BiTeS (space group C2/m, No. 12) | r2SCAN+rVV10 | magnetic moment: 0.00 μB per atom
BaPd2Cd2 (space group I4/mmm) | GGA-PBEsol | density: 8.26 g/cm³ | energy above competing phases: 61 meV/atom | states at Fermi level: 0.40 per eV per atom
PtPb (space group P63/mmc), (10-10) surface | r²SCAN | surface energy: 0.73 J/m²
Sc3YRb4S8 (space group R-3m, No. 166) | HSE | theoretical band gap with spin-orbit coupling: 2.85 eV
Ge3Se4 (space group C2/m, No. 12), (40-1) surface | r²SCAN | surface energy: 0.14 J/m²
Lu2Te3 (space group C2/m, No. 12) | r2SCAN+D4 | theoretical band gap: 1.10 eV
Na2Cd (space group P63/mmc), (10-11) surface | r2SCAN+rVV10 | work function: 2.76 eV
InAsSe3 (space group R-3, No. 148) | a learned potential, on slabs that it relaxed and DFT didn't | mean surface energy of the equilibrium shape, from slabs that a learned potential relaxed and DFT didn't: 0.22 J/m² | share of the equilibrium shape on its main form of face, from slabs that a learned potential relaxed and DFT didn't: 59 % | flatness of the equilibrium shape, from slabs that a learned potential relaxed and DFT didn't: 1.3 | elongation of the equilibrium shape, from slabs that a learned potential relaxed and DFT didn't: 1 | sphericity of the equilibrium shape, from slabs that a learned potential relaxed and DFT didn't: 0.91